Simulation summary

## ordered Hf0.5Ti0.5Si2 (#22), Nb_Hf, 1 in 6
r2SCAN results
N(E) within ~0.4 eV of EF: 0.304 states/eV per atom

## fluorite-type Al2Cu, C_i^{0}, 24-atom cell
AM05 results
N(E) within ~0.4 eV of EF: 0.296 states/eV per atom

## ordered Ta0.25Nb0.75S2 (#65)
r2SCAN results
N(E) within ~0.4 eV of EF: 0.528 states/eV per atom

## InB2N3 (#8)
PBE results
N(E) within ~0.4 eV of EF: 0.091 states/eV per atom

## TaAl3 (Cmmm), Hf substituting for Ta, 1 in 9
r2SCAN results
N(E) within ~0.4 eV of EF: 0.445 states/eV per atom

## manganese palladium arsenide MnPdAs (#157), Mn_As^{0} (next to 6 Mn and 3 Pd), 27-atom cell
SCAN results
N(E) within ~0.4 eV of EF: 0.451 states/eV per atom
spin polarization P close to the Fermi level: 1.69 %
total spin moment ms of the cell: 39.83 Bohr magnetons
largest on-site spin moment: 4.099 Bohr magnetons

## titanium vanadium oxide TiVO4 (#119)
PBE results
N(E) within ~0.4 eV of EF: 0.431 states/eV per atom
spin polarization P close to the Fermi level: 91.43 %
largest on-site spin moment: 0.925 Bohr magnetons

## La2Zn6Sn2Ge (Amm2)
PBEsol results
N(E) within ~0.4 eV of EF: 0.213 states/eV per atom
energy of mixing ΔE_mix (reference states: La2Zn6Ge3 and La2Zn6Sn3, both in space group P-62m): 6.867 meV/atom

## tantalum tungsten molybdenum nitride TaWMoN3 (#156), V_N^{0} (next to 3 Ta and 3 W), 24-atom cell
PBE results
N(E) within ~0.4 eV of EF: 0.423 states/eV per atom

## Al3In (I4/mmm), Sn substituting for Al (site 2 of 2), 1 in 24
PBE results
N(E) within ~0.4 eV of EF: 0.441 states/eV per atom

## Sn2Si3CGe4 (Imm2)
PBE results
N(E) within ~0.4 eV of EF: 0.143 states/eV per atom

## A15 Nb3Sn (#223)
LDA results
remark: doubtful
N(E) within ~0.4 eV of EF: 1.066 states/eV per atom

## scandium sulfide ScS (#71)
LDA results
N(E) within ~0.4 eV of EF: 0.513 states/eV per atom

## vanadium indium carbide V2InC (#194), Cl_C, under +1.5% of biaxial strain in the (0001) plane (on the ordered crystal's own axes), 12.5% Cl
LDA results
N(E) within ~0.4 eV of EF: 0.708 states/eV per atom

## intermetallic Fe2Co3Ni3 (#47), Mn_Ni (site 3 of 3), 16.7% Mn
WC results
N(E) within ~0.4 eV of EF: 1.022 states/eV per atom
spin polarization P close to the Fermi level: -36.27 %
total spin moment ms of the cell: 26.08 Bohr magnetons
largest on-site spin moment: 2.871 Bohr magnetons

## rock-salt LaSe (#225), P_Se, 1 in 16
LDA results
N(E) within ~0.4 eV of EF: 0.564 states/eV per atom